Calculated properties

GGA-PBE run on La2Pd4AsP3 (Amm2) (remark: doubtful: it includes the strain energy of another functional's geometry) finished: enthalpy of mixing ΔH_mix from the I4/mmm end members LaPd2As2 and LaPd2P2 = 0.669 meV atom⁻¹
SevenNet-l3i5 (machine-learned potential) run on orthorhombic InGa3P2Sb2 (Fmm2) finished: enthalpy of formation = -0.22 eV atom⁻¹